1. SrBiO2Br in Cmcm, orthorhombic, point defect V_Sr: r2SCAN with HSE06 band edges transition level above valence band (-1/-2) 1.14 eV, transition level below conduction band (-1/-2) 3.11 eV
2. Bi2MgF12 in P-1, triclinic: HSE calculated layer band gap 4.94 eV
3. cubic HfW2O8, point defect Cl_O, site 4a at 0.48 0.48 0.48: r2SCAN with HSE06 band edges (remark: further charges may be stable) unpaired electrons (charge +1) 0.00, unpaired electrons (charge 0) 1
4. RbAlSiO4 in Pna2_1, orthorhombic, point defect V_Rb: r2SCAN with HSE06 band edges (remark: further charges may be stable) transition level above valence band (0/-1) 1.52 eV, transition level below conduction band (0/-1) 4.73 eV
5. Ga3AlSb4 in P-43m, cubic, (210) face, top layer half a plane of Sb, then GaAl, from the bulk band edges: r2SCAN+rVV10 ionization energy 4.6 eV
6. Ga2O3, interstitial chlorine diffusion, β-phase, charge state +1: r²SCAN (remark: this method missed its lab check) migration barrier (along [0 1 0]) 0.29 eV
7. Sc8CoNi2 in C2/m, monoclinic, (100) face, top layer Sc, then Ni, Sc and Sc: r²SCAN work function 3.0 eV
8. zincblende SiC, O_C–O_C complex: r²SCAN metastable transition level above valence band (+4/+3) 0.71 eV, metastable transition level above valence band (+3/+2) -0.04 eV
9. Hf7ZrO16 in P1, triclinic, (001) face, top layer 2 O, then 2 O and HfZr, from the bulk band edges: r²SCAN electron affinity 3.2 eV
10. GaAlSb2 in I-42d, tetragonal, point defect V_Ga^{×}, Ga-rich: r2SCAN+rVV10 unrelaxed formation energy 3.17 eV
11. Te2SeO7 in Pmn21, (100) surface, ending in O (out of TeO) over Te (out of TeO), O, SeO3, O, TeO, TeO and O: r2SCAN+rVV10 outer atoms move out from slab middle (O) -0.01 Å
12. monoclinic ZrO2, C_O–Hf_Zr complex: PBE0 (remark: C_O–Hf_Zr(+6) may not be converged; C_O(+6) may not be converged) binding energy (positive if they attract) (C_O(+6) + Hf_Zr(0) → C_O–Hf_Zr(+6)) 0.06 eV
13. Y2Ir5B4 in Fmmm, orthorhombic, (010) face, top layer 2 B, then 4 Ir: r²SCAN work function 5.2 eV
14. Sr3Ni4Ge4 in Immm, (017) surface, ending in Ni over Ni and Ge: r²SCAN outer atoms move out from slab middle (Ni) -0.66 Å
15. MgGa4O7 in C2/c, interstitial O, in the growth that favours it most: r2SCAN with HSE06 band edges formation energy with Fermi level in mid gap 2.97 eV
16. FeSi1−xTix (x = 0.5) in Pm-3m, cubic, random substitutional alloy: r²SCAN formation energy -0.4 eV per atom